{"compound": "Cs2HfTe3", "space_group": "Cmcm", "method": "DFT (r2SCAN)", "formation energy from the elements [eV/atom]": -1.25}
{"compound": "orthorhombic yttrium uranium selenide YUSe5", "space_group": "Pmmn, #59", "method": "DFT (r2SCAN)", "formation energy from the elements [eV/atom]": -1.43}
{"compound": "monoclinic strontium metatantalate", "space_group": "C2/c, #15", "system": "spin-paired calculation", "method": "DFT (PBE)", "formation energy from the elements [eV/atom]": -3.00}
{"compound": "orthorhombic Na2CoOTe", "space_group": "Ima2, #46", "method": "DFT (r2SCAN)", "formation energy from the elements [eV/atom]": -1.01}
{"compound": "hexagonal strontium antimonide SrSb", "space_group": "P-6m2, #187", "method": "DFT (r2SCAN)", "formation energy from the elements [eV/atom]": -1.16}
{"compound": "CsCl-type CaHg", "space_group": "Pm-3m", "method": "DFT (r2SCAN)", "formation energy from the elements [eV/atom]": -0.60, "expt.": "formation enthalpy -114 kJ/mol (298 K, Knudsen effusion mass spectrometry)"}
{"compound": "ZnNi2O4", "space_group": "Imma", "method": "r²SCAN+U", "formation energy from the elements [eV/atom]": -1.16}
{"compound": "monoclinic barium lanthanum niobium oxide Ba2LaNbO6", "space_group": "C2/m, #12", "method": "hybrid DFT (HSE06)", "formation energy from the elements [eV/atom]": -3.11}
{"compound": "cubic lithium platinum phosphide LiPt2P", "space_group": "Fm-3m, #225", "method": "DFT (r2SCAN)", "formation energy from the elements [eV/atom]": -0.36}
{"compound": "triclinic sodium terbium chloride NaTbCl4", "space_group": "P-1, #2", "method": "vdW-DF-cx", "formation energy from the elements [eV/atom]": -2.31}
{"compound": "Hf3Ni2Ru3B2", "space_group": "P2/m", "method": "DFT (r2SCAN)", "formation energy from the elements [eV/atom]": -0.70}
{"compound": "orthorhombic calcium manganese oxide CaMn4O8", "space_group": "Pmmn, #59", "method": "r²SCAN+U", "formation energy from the elements [eV/atom]": -2.11}
{"compound": "orthorhombic manganese(IV) oxide", "space_group": "Pmmn, #59", "method": "r²SCAN+rVV10", "formation energy from the elements [eV/atom]": -1.89, "expt.": "MnO2 (phase not stated): formation enthalpy -519.7 kJ/mol (298 K)"}
{"compound": "SrZrTe3", "space_group": "Pnma", "method": "r²SCAN+rVV10", "formation energy from the elements [eV/atom]": -1.39}
{"compound": "rhombohedral praseodymium silicide Pr2Si", "space_group": "R-3m, #166", "method": "DFT (r2SCAN)", "formation energy from the elements [eV/atom]": -0.41}
{"compound": "cubic Mg4O(SO4)3", "space_group": "I-43m, #217", "method": "DFT (PBE)", "formation energy from the elements [eV/atom]": -1.88}
{"compound": "orthorhombic sodium mercury fluoride Na2HgF4", "space_group": "Cmmm, #65", "method": "DFT (r2SCAN)", "formation energy from the elements [eV/atom]": -2.31}
{"compound": "PbHfS3", "space_group": "Pnma", "method": "DFT (r2SCAN)", "formation energy from the elements [eV/atom]": -1.32}
{"compound": "wurtz-stannite Cu2MnSiS4", "method": "DFT (PBE)", "formation energy from the elements [eV/atom]": -0.51}
{"compound": "SrCaHgIn7", "space_group": "P4mm", "method": "DFT (r2SCAN)", "formation energy from the elements [eV/atom]": -0.36}
{"compound": "Rb2NiPdF6", "space_group": "P63/mmc", "method": "r²SCAN+U", "formation energy from the elements [eV/atom]": -2.40}
{"compound": "CuNiO2", "space_group": "I41/amd", "method": "DFT (r2SCAN)", "formation energy from the elements [eV/atom]": -0.94}
{"compound": "orthorhombic tantalum beryllium arsenide TaBeAs", "space_group": "Pnma, #62", "method": "DFT (r2SCAN)", "formation energy from the elements [eV/atom]": -0.11}
{"compound": "C40 TaSi2", "space_group": "P6222", "method": "DFT (PBE)", "formation energy from the elements [eV/atom]": -0.48, "expt.": "formation enthalpy -27.9 kcal/mol (298 K)"}
{"compound": "monoclinic potassium vanadium oxide K2V5O13", "space_group": "C2, #5", "method": "r²SCAN+U", "formation energy from the elements [eV/atom]": -2.34}
{"compound": "hexagonal tricesium arsenide", "space_group": "P6_3/mmc, #194", "method": "DFT (r2SCAN)", "formation energy from the elements [eV/atom]": -0.41}
{"compound": "rhombohedral NaCo(CO3)2", "space_group": "R3, #146", "method": "DFT (r2SCAN)", "formation energy from the elements [eV/atom]": -1.51}
{"compound": "Ca3FeO4", "space_group": "R-3m", "method": "r²SCAN+U", "formation energy from the elements [eV/atom]": -2.81}
{"compound": "η-TiNi3", "space_group": "P6_3/mmc, #194", "system": "spin-paired calculation", "method": "DFT (r2SCAN)", "formation energy from the elements [eV/atom]": -0.47, "expt.": "TiNi3 (D024, P63/mmc): formation enthalpy -140 kJ/mol"}
{"compound": "tetragonal Ta2NiOs intermetallic", "space_group": "P4/nmm, #129", "method": "DFT (PBE)", "formation energy from the elements [eV/atom]": -0.30}
{"compound": "trigonal magnesium zinc phosphide Mg2ZnP2", "space_group": "P-3m1, #164", "method": "DFT (r2SCAN)", "formation energy from the elements [eV/atom]": -0.64}
{"compound": "hexagonal gadolinium platinum antimonide GdPtSb", "space_group": "P6_3mc, #186", "method": "DFT (r2SCAN)", "formation energy from the elements [eV/atom]": -1.21}